First-principles data

[r2SCAN] cubic boron nitride, Si_B-C_B, charge 0: ⟨q_Bader⟩ over 2 B atoms at 2.8 Å from the defect centre = 2.20 e, ⟨q_Bader⟩ over 2 B atoms at 3.0 Å from the defect centre = 2.20 e, q_Bader(N) for one atom 3.1 Å from the defect center = -2.18 e, ⟨q_Bader⟩ over 2 B atoms at 3.7 Å from the defect centre = 2.20 e, q_Bader(B) for one atom 4.0 Å from the defect center = 2.21 e, q_Bader(N) for one atom 5.5 Å from the defect center = -2.20 e
[r2SCAN] B interstitial in a-Ti₄₇N₃₃O₂₀, relaxed from the largest voids, mean over sites (remark: a learned potential made the glass): electrons lost by B at its resting site (Bader analysis) = 0.55 e, Bader volume of B at its equilibrium site = 8.7 Å³, local magnetic moment of B in the relaxed position = 0 μB, separation of the boron atom from its closest neighbor in the relaxed state = 1.42 angstrom